DFT results

Q: What does DFT-r2SCAN give for CaRh2B2 [Fddd]?
A: The r2SCAN electron-phonon resistivity at 300 K in the lowest-resistivity direction is 31.96 μΩ cm, the ratio of the largest to the smallest principal resistivity calculated with r2SCAN is 2.02, the electrical resistivity due to phonon scattering at 77 K, calculated with Ziman's formula and the r2SCAN functional is 4.28 μΩ cm, the phonon-limited TCR at 300 K is 0.418 % per K, the r2SCAN Drude scattering time τ at 300 K is 22.0 fs and the unscreened plasma frequency ωp from the r²SCAN functional is 2.40 eV.